Simulation summary

HSE06 gives SnPd3 in I4/mmm (remark: doubtful: it includes the strain energy of another functional's geometry) a formation energy of -0.68 eV/atom.
HSE06 predicts that ordered RbO2I0.5Cl0.5 in C2/m (remark: doubtful: two programs disagree under PBEsol) has a formation energy of -0.75 eV/atom.
PBEsol predicts that ZnSc4N3 in P63/mmc has a formation energy of -1.60 eV/atom.
MS0 gives In2Se5 in I4/m (remark: doubtful: it includes the strain energy of another functional's geometry) a formation energy of -0.34 eV/atom.
HSE06 gives PtV8 in I4/mmm (remark: doubtful: it includes the strain energy of another functional's geometry) a formation energy of -0.26 eV/atom.
HSE06 gives Pb2Sn2TiTa11 in C2 (remark: doubtful: it includes the strain energy of another functional's geometry) a formation energy of -0.01 eV/atom.
HSE06 predicts that Ta2VSi2 in P4/mbm (remark: doubtful: it includes the strain energy of another functional's geometry) has a formation energy of -0.66 eV/atom.
TM gives Zr4AsSeS4 in Cm (remark: doubtful: it includes the strain energy of another functional's geometry) a formation energy of -1.53 eV/atom.